{"formula": "ScRuFe2O6", "sg": "R3", "xc": "PBEsol", "V/N [A^3/atom]": 10.4}
{"formula": "BaCaAsI", "sg": "Pmm2, no. 25", "xc": "SCAN", "V/N [A^3/atom]": 47.6}